Simulation summary

compound, symmetry, system, method, remark, result
gas-phase dissociation TaF4(NHMe) → TaF3(NHMe) + F, -, -, CCSD(T)//ωB97X-D3(BJ), not checked against measurements, bond cleavage energy at 0 K 6.30 eV
an O vacancy with added F near the interface of Al2O3 on As-terminated GaAs(001), -, "1.8 Å into the amorphous Al2O3 from interface 1, the upper As-terminated (001) face of GaAs against Al2O3", r²SCAN, one site in one model; includes a wider rearrangement of the stack; its depth differs with its charge; not checked against measurements, "F dissociation energy to an interstitial site 5.4 Å into a-Al2O3, midgap E_F of GaAs (positive if bound) 0.65 eV; E_B for F relative to F_i 5.4 Å into a-Al2O3 (E_F at GaAs CBM, E_B > 0 bound) 0.65 eV"
amorphous-phase InGaZnO4, -, "reaction Ga-O + HBr → Ga-Br + H-O of one molecule with one Ga-O bond, reacting bond 1.91 Å, picked for a low product, attacked Ga CN(O) = 5, leaving O CN(Ga) = 3, angles to the bond 125°/131°, in the product", r2SCAN+rVV10, a learned potential made the glass; other bonds change too; the molecule falls apart with no barrier, "d(Ga–O) between the attacked and leaving atoms 3.27 Å; separation between the Ga under attack and the incoming molecule's Br 2.75 Å; Br–H distance (Br from the molecule, H the transferred atom) 3.37 Å; distance between the leaving O and the transferred H 0.99 Å"
MgF2(110), -, "ligand transfer F* + TiCl4 → Cl* + TiFCl3, which hands Cl to a top Mg atom (originally bonded to 5 F), 1.58 nm^2 surface supercell", rev-vdW-DF2//r2SCAN+rVV10, not checked against measurements, "pre-reaction adsorption energy, negative for a bound state -1.08 eV"
"indium gallium oxide (amorphous, 2 In per 1 Ga)", -, "O atom (bonded to 1 In and 2 Ga; 1.99 Å from the defect) at interstitial H (charge +1; as a hydroxyl; nearest metals In at 2.6 Å, In at 2.8 Å, In at 2.8 Å, Ga at 3.3 Å and In at 3.6 Å)", LAK on r2SCAN geometries, such values missed their lab check; a learned potential made the glass, ¹⁷O QCC (C_Q) 2.57 MHz
"indium zinc oxide (amorphous, 5 In per 1 Zn)", -, nearest metal to an H on metal at an O vacancy holding one H (charge +1), HSE06 ΔSCF on r2SCAN geometries, not checked against measurements; a learned potential made the glass; some sites include a lasting rearrangement of the glass, 1σ width of the In 3d core-level shift (CLS) distribution for the 14 sites where that species is In 0.24 eV; 1σ width of the Zn 2p core-level shift (CLS) distribution for the 7 sites where that species is Zn 0.08 eV
additional Br atom in a-TaN, -, "in one cell, at the highest saddle of the easiest endless path, with nearby atoms Ta 2.44, Ta 2.52, Ta 2.57, N 2.63, N 2.63, N 2.67, N 2.73, N 2.74, Ta 2.93, Ta 3.04 Å away, without zero-point energy", r²SCAN, "not checked against measurements; a site's energy may be too low, if the glass itself settled; a most stable site has a host atom moved to another place, and a lower one may have been missed; for H in metallic glasses such barriers are mostly above the measured ones; a learned potential made the glass", E_a for diffusion 5.57 eV
surface reaction CH3OH(ads) → CH3(ads) + OH(ads) on C6H6-covered Mo(321) (1.2 C6H6 per nm²), -, cell cross-section 1.67 nm^2, RPBE//rev-vdW-DF2, any barrier to entering the layer is left out, transition-state energy referenced to the vapor-phase reactant 0.41 eV
zinc blende AlN with C on 4.17% of the anion sites and O on 4.17% of the anion sites, -, fully relaxed Al48C2N44O2 supercell, PBEsol, not checked against measurements, lattice parameter a 4.386 Å
"bare cubic TaN(100), distorted", -, "surface Ta atom (bonded to H and 5 N; 0.6 Å below the adsorbate-free surface's top heavy atom; one of 3 alike) beside intact adsorbed Si2H6, coverage 0.65 per nm²", RPBE ΔSCF on r2SCAN+rVV10 geometries, "its lab check passed, but had no case like this; the thin slab distorts; the surface is metastable, as it has a lower form; the slab is probably too thin, so it may be 0.4 eV off; at best metastable, as a reacted form is lower", tantalum 4f7/2 core-electron binding energy shift (ΔCEBE) from the same level in the substrate -0.27 eV
crystalline AlAs (F-43m) containing 6.25 Se_As impurities per hundred As sites (1.4×10²¹ cm⁻³), -, "periodically doped with neutral impurities, r2SCAN cell parameters from before doping, excluding SOC", TASK on r2SCAN geometries, the same calculation in HSE06 missed its lab check, E_F − E_V 2.959 eV; optical m* for n-type carriers 0.407 mₑ; unscreened plasma frequency 2.15 eV
one Ge atom inserted into a silicon-rich a-SiN:H network containing 13% hydrogen, -, "q = +4 e, Fermi level in mid-gap, arithmetic mean over the global-minimum sites of the cells", r²SCAN, not checked against measurements; the glass is a bond-switching model, E_sol (ref. bulk Ge) 7.50 eV; dissolution energy with respect to a free Ge atom 3.62 eV
short-circuited CoSi2(111)/Al0.86B0.14N(0001)/CoSi2(111) capacitor with a wurtzite film and Si-terminated electrodes, -, "8 cation planes, ordered alloy with zigzag minority-cation chains, fluorite CoSi2 in-plane strained to the film, abrupt interfaces and one domain", r2SCAN+rVV10, not checked against measurements, bulk value of the average out-of-plane cation–anion polar shift 0.56 Å
bare β-Ga2O3(010), -, "ordered monolayer of the carboxylic acid C19H38O2 (R-COOH → RCOO* + H*, R = octadecyl, H* on a surface anion), grafting density 2.91 molecules/nm², 2 per simulation cell", optB88-vdW on rev-vdW-DF2 geometries, "not checked against measurements; the uncoated surface has a lower, rebuilt form", "average reaction energy per adsorbate (uncoated surface and gas as reference, negative = favourable) -4.64 eV"
interstitial H near the Si(001)/Si3N4 interface, -, "1.5 Å into a-Si3N4 from interface 2, 1 N neighbours at q = +1, 1 Si neighbours at q = -1, E_F = E_VBM(Si), vs. H2 molecules", HISS, one site in one model; its depth differs with its charge; not checked against measurements, defect formation energy E_f for q = -1 1.51 eV
monoclinic HfO2, P21/c, "Te on O's site, charge +1, spin 1/2, on the O site with 3 Hf at a mean 2.08 Å, about C1 symmetry", HSE06, this charge is never the stable one, sum of Hf atomic spin populations 0.12 electrons; sum of O atomic spin populations 0.41 electrons; sum of Te atomic spin populations 0.47 electrons